According to r²SCAN+rVV10, the reaction OH* + EtSH → SEt* + H2O (surface group's replacement) on hydroxylated monoclinic ZrO2(-111), with 4.5 bridging OH per nm² (1.33 nm² cell) (remark: the product isn't quite the equation's) has a r(Zr-S), bond formed, in the product geometry of 2.67 Å.